r²SCAN gives orthorhombic MgPb (Pmma) (+3% (001) biaxial strain, out-of-plane dimension fixed) (remark: without LO-TO splitting) a maximum zone-center phonon frequency (no LO-TO splitting) of 149 cm^-1.
GGA-PBEsol gives Ba2ZrSnO6 (P4/mmm) (+2.4% biaxial strain in the (110) plane) (remark: without LO-TO splitting) a maximum zone-center phonon frequency (no LO-TO splitting) of 744 cm^-1.
DFT-LDA predicts that a sheet of ZrNBr (-2% biaxial strain in its plane) (remark: without LO-TO splitting) has a maximum zone-center phonon frequency (no LO-TO splitting) of 708 cm^-1.
PET-OMat-S (machine-learned potential) gives tetragonal AgIn (P4/mmm) (+2.4% equibiaxial strain in (001)) (remark: without LO-TO splitting) a maximum zone-center phonon frequency (no LO-TO splitting) of 110 cm^-1.
GGA-PBEsol gives trigonal CdHgS₂ (P3m1) (-3.6% equibiaxial strain in (101̄0)) (remark: without LO-TO splitting) a maximum zone-center phonon frequency (no LO-TO splitting) of 301 cm^-1.
DFT-LDA gives macedonite (lead titanium oxide) (remark: without LO-TO splitting) a maximum zone-center phonon frequency (no LO-TO splitting) of 624 cm^-1. When it is measured, the highest zone-centre phonon is 794 cm⁻¹ (tetragonal, single crystal, A1(LO3) mode, Raman).
PET-OMAD-S (machine-learned potential) predicts that rhombohedral AlBAs₂ (R3m) (+1.5% [0001] uniaxial strain) (remark: without LO-TO splitting) has a maximum zone-center phonon frequency (no LO-TO splitting) of 610 cm^-1.
PET-OMat-S (machine-learned potential) predicts that Ga4PAs3 (Amm2) (+1.5% biaxial strain in the (001) plane) (remark: without LO-TO splitting) has a maximum zone-center phonon frequency (no LO-TO splitting) of 315 cm^-1.
PBE+D3 predicts that cubic Cs₂AuInBr₆ (Fm3̄m) (lattice parameters set to Cs₂AgInBr₆ values) (remark: without LO-TO splitting) has a maximum zone-center phonon frequency (no LO-TO splitting) of 147 cm^-1.
MACE-MPA-0 (machine-learned potential) predicts that tetragonal indium monoselenide (I4/mcm) (lattice parameters set to InTe values) (remark: without LO-TO splitting) has a maximum zone-center phonon frequency (no LO-TO splitting) of 201 cm^-1. Experimentally, unstrained InSe (γ (3R), R3m) has a highest zone-centre phonon of 225 cm⁻¹ (single crystal, A1 nonpolar mode, Raman scattering).
revPBE+D3(BJ) predicts that rutile stannic oxide (P4₂/mnm) (at 5 GPa) (remark: without LO-TO splitting) has a maximum zone-center phonon frequency (no LO-TO splitting) of 742 cm^-1. Measurements on SnO2 (rutile, P42/mnm) at ambient pressure find a highest zone-centre phonon of 782 cm⁻¹ (single crystal, B2g, Raman active).
DFT-LDA gives cubic LaCu₂In (Fm3̄m) (-4.5% [111] uniaxial strain) (remark: without LO-TO splitting) a maximum zone-center phonon frequency (no LO-TO splitting) of 169 cm^-1.